Simulation summary

PBEsol predicts that the (100) surface of Nb2RuSi2 (P4/mbm) (9.1 Å film) has a vacuum work function of 4.38 eV.
SOGGA gives the (101) face of Ti3Ir2Pt (P4/mmm) (11.1 Å slab) a vacuum work function of 4.23 eV.
LDA predicts that a nanosheet of ordered NiSe1.5S0.5 (C2/m) (N = 2 layers) has a vacuum work function of 5.08 eV.
HSE06 predicts that the (100) surface of Fe7Ir (I4/mmm) (10.1 Å film) has a vacuum work function of 4.79 eV.
r2SCAN gives a (100) film of YRu2GeSi (about 8 Å thick, with Fe for the outermost Ru) (remark: doubtful) a vacuum work function of 4.25 eV.
PBEsol predicts that the (100) face of PdZn3 (I4/mmm) (7.4 Å slab) has a vacuum work function of 4.48 eV.
r2SCAN predicts that a (001) film of CaPd2Sn (about 11 Å thick (on the ordered crystal's own axes)) has a vacuum work function of 2.86 eV.
r2SCAN+rVV10 gives the (100) face of MgYAl4 (Immm) (6.7 Å slab) a vacuum work function of 4.20 eV.
LDA gives a (110) film of Ti3Te4 (about 7 Å thick, with Se for the outermost Te) (remark: doubtful) a vacuum work function of 4.72 eV.
rMS-RPBEl predicts that the (100) face of Sc6BiSe3 (P2_1/m) (10.0 Å slab) has a vacuum work function of 2.79 eV.
PBEsol predicts that the (10-10) surface of MgHfSn2 (R-3m) (4.8 Å film) has a vacuum work function of 4.15 eV.
HSE06 gives the (100) surface of BaSr2Zn4 (Immm) (8.8 Å film) a vacuum work function of 2.76 eV.
vdW-DF-cx predicts that the (001) face of CaMg4Au2 (P4_2/mnm) (4.4 Å slab) (remark: doubtful) has a vacuum work function of 2.96 eV.
HSE06 gives the (110) surface of PtAuAg2 (Pmm2) (6.9 Å film) (remark: doubtful: the k-mesh, or the interpolation on it, may be too coarse) a vacuum work function of 4.83 eV.
MS-PBEl predicts that the (100) surface of W2B3 (Imm2) (12.1 Å film) has a vacuum work function of 4.90 eV.
r2SCAN gives the (11-20) face of Nb2CN (P6_3/mmc) (4.7 Å slab) a vacuum work function of 3.81 eV.
r2SCAN+rVV10 predicts that the (110) face of RuWO5 (Pmma) (6.7 Å slab) (remark: doubtful) has a vacuum work function of 5.46 eV.
rMS-RPBEl gives the (100) surface of ZrAuAl2 (Cmcm) (10.2 Å film) a vacuum work function of 4.22 eV.
HSE06 gives the (10-10) face of La3IrNi2Zn3 (P-62m) (6.2 Å slab) a vacuum work function of 2.65 eV.
WC gives the (110) face of NbMoPt4 (Pmmm) (4.5 Å slab) a vacuum work function of 4.76 eV.
r2SCAN+rVV10 predicts that the (010) face of TiV4Cr (C2/m) (4.1 Å slab) has a vacuum work function of 4.52 eV.
PBEsol+SOC predicts that the (001) face of K2IrBr6 (C2/m) (5.9 Å slab) (remark: doubtful) has a vacuum work function of 5.65 eV.
mBEEF gives a nanosheet of Ta2Se a vacuum work function of 3.90 eV.
r2SCAN+SOC predicts that the (11-20) face of Zr4C2SbS (P-6m2) (5.1 Å slab) has a vacuum work function of 3.61 eV.